1. C₆H₉KO₈ [P2₁]: r2SCAN+rVV10 distance to the next valence band 0.00 eV
2. KSrScBr₆ [P3̄1c]: r2SCAN+rVV10 distance to the next valence band 0.00 eV
3. C₂₄H₂₀Cd₂Cl₂N₁₂O₂ [P1̄]: r2SCAN+rVV10 distance to the next valence band 0.09 eV
4. Cs₃Nd₂SmS₆ [C2/m]: r2SCAN+rVV10 distance to the next valence band 0.00 eV